Calculated properties

Cd2Cu2N (space group P4/mmm, #123), at 6 GPa / PBEsol+D3(BJ) / DOS within ~0.2 eV of E_F 0.353 states/eV per atom
2H-Se2Ta / DFT (LDA) / DOS within ~0.2 eV of E_F 0.819 states/eV per atom
LaMnZn2 (space group P4/mmm), -2.25% biaxial strain in the (001) plane / DFT-PBEsol / DOS within ~0.2 eV of E_F 0.739 states/eV per atom / average Fermi velocity 3.949 10⁵ m/s / spin polarization near the Fermi level -7.02 % / maximum atom-resolved spin moment 3.298 μ_B / ΔE vs. the undeformed cell 4.150 meV atom⁻¹ / average in-plane normal stress (+ tensile, − compressive) -1.628 GPa
GeNiPtSi (space group P4mm, #99) / DFT-PBEsol / DOS within ~0.2 eV of E_F 0.284 states/eV per atom
TaWMoN3 (space group R3) / DFT-PBE / DOS within ~0.2 eV of E_F 0.503 states/eV per atom / G_H 185.5 GPa / Young's modulus E in the Hill approximation 473.1 GPa / elastic constant C11 610.3 GPa / elastic constant C12 183.3 GPa / elastic constant C13 216.8 GPa
Co3Pd (space group R-3m, #166), -3% biaxial strain in the (0001) plane / LDA (VWN) / DOS within ~0.2 eV of E_F 1.073 states/eV per atom / average Fermi velocity 3.211 10⁵ m/s / spin polarization near the Fermi level -66.88 % / maximum atom-resolved spin moment 1.711 μ_B
CoCuP2Y (space group I-4m2, #119), -3% uniaxial strain along [001] / rSCAN / DOS within ~0.2 eV of E_F 0.332 states/eV per atom
FeO6Sr2Ti (space group P4/mmm, #123) / DFT-PBEsol / DOS within ~0.2 eV of E_F 0.181 states/eV per atom / spin polarization near the Fermi level -53.36 % / maximum atom-resolved spin moment 2.510 μ_B
TiMoCN (space group P3m1), -1% uniaxial strain along [0001] / DFT-PBE / DOS within ~0.2 eV of E_F 0.871 states/eV per atom / average Fermi velocity 2.618 10⁵ m/s / ΔE vs. the undeformed cell 1.303 meV atom⁻¹ / tension-positive uniaxial stress -3.912 GPa
alpha-Ga, +1.6% uniaxial strain along [010] / DFT-PBEsol / DOS within ~0.2 eV of E_F 0.200 states/eV per atom / ΔE vs. the undeformed cell 1.782 meV atom⁻¹ / tension-positive uniaxial stress 1.822 GPa
rock-salt TiN (space group Fm-3m) / DFT-PBE / DOS within ~0.2 eV of E_F 0.406 states/eV per atom / average Fermi velocity 7.270 10⁵ m/s
C2N3Nb4W (space group P-6m2, #187) / rSCAN / DOS within ~0.2 eV of E_F 0.348 states/eV per atom
CaF2-type CoSi2, at 6 GPa / PW91 / DOS within ~0.2 eV of E_F 0.338 states/eV per atom / average Fermi velocity 7.581 10⁵ m/s
GaInSb2 (space group P3m1, #156), -2% biaxial strain in the (0001) plane / DFT (LDA) / DOS within ~0.2 eV of E_F 0.034 states/eV per atom / average in-plane normal stress (+ tensile, − compressive) -2.314 GPa
BaHfO6Ti2 (space group R32, #155), at 6 GPa / DFT-PBE / DOS within ~0.2 eV of E_F 0.362 states/eV per atom / spin polarization near the Fermi level 49.73 % / maximum atom-resolved spin moment 0.789 μ_B
bcc Fe (space group Im-3m, #229) / revPBE / DOS within ~0.2 eV of E_F 0.981 states/eV per atom / average Fermi velocity 3.825 10⁵ m/s / spin polarization near the Fermi level 41.82 % / G_H 71.90 GPa / Young's modulus E in the Hill approximation 189.5 GPa / elastic constant C11 252.4 GPa [lab value: shear modulus = 84 GPa (α, bcc), Young's modulus = 210 GPa (99% Fe), C11 = 237 GPa (bcc, 250 K)]
Hf2Ti2CrC5 (space group R-3m), +2% biaxial strain in the (0001) plane / DFT-PBE (remark: doubtful) / DOS within ~0.2 eV of E_F 0.309 states/eV per atom
Ti2WSi2Ge4 (space group C2), +2.4% uniaxial strain along [010], other dimensions held / DFT (LDA) / DOS within ~0.2 eV of E_F 0.319 states/eV per atom
HgLi4Na2Pb (space group P4/mmm, #123), +0.8% biaxial strain in the (001) plane / PBE+D3(BJ)+SOC / DOS within ~0.2 eV of E_F 0.405 states/eV per atom
LiPb2Zr (space group P4/nmm, #129) / LAK / DOS within ~0.2 eV of E_F 0.491 states/eV per atom
Hf2OSi (space group R-3m, #166) / DFT-PBE (remark: doubtful) / DOS within ~0.2 eV of E_F 0.248 states/eV per atom
AlNi2W (space group Fm-3m, #225), at 12 GPa / DFT-PBE / DOS within ~0.2 eV of E_F 0.630 states/eV per atom
Pt5InPb (space group P4/mmm) / DFT-PBEsol / DOS within ~0.2 eV of E_F 0.451 states/eV per atom
InS (space group P63/mmc, #194) / DFT-PBEsol / DOS within ~0.2 eV of E_F 0.323 states/eV per atom / average Fermi velocity 6.800 10⁵ m/s / relative energy E_rel (reference: Pnnm structure) 132.3 meV atom⁻¹